Simulation summary

Q: What does HSE06 (relaxed in HSE06) give for a single H atom trapped in an O vacancy in low-density amorphous InGaZnO4 (5.53 g cm⁻³) (remark: a learned potential made the glass; not checked against measurements)?
A: The lowest single-hop barrier, standard deviation over sites (q = +1, H moves among the metals) is 0.84 eV and the site-to-site spread (SD) of the lowest single-jump barrier, metal-site H to OH, q = +1 is 0.23 eV.